Simulation summary

UAs in Fm-3m, Si substituting for As, 1 in 16 | r2SCAN meta-GGA (remark: doubtful: it includes the strain energy of another functional's geometry) | substitution energy E_sub: 1.69 eV